First-principles data

Q: What does r2SCAN give for the complex formed by a gallium-for-silicon substitution and a boron-for-carbon substitution in 4H-SiC (P6$_3$mc) (charge-state-specific ground-state geometry) (remark: the pair may not be bound; not checked against measurements)?
A: The minimum eigenvalue of the elastic dipole tensor P(q = -2), electron chemical potential at the VBM (positive for a defect that expands the host) is 10.3 eV, the intermediate principal value of the force dipole tensor (elastic dipole, positive for dilation of the crystal) in the -2 charge state, E$_F$ at the valence band top is 11.2 eV and the maximum eigenvalue of the elastic dipole tensor P$_{ij}$ for q = -2 and E$_F$ = E$_{VBM}$ (positive = expansive) is 19.2 eV.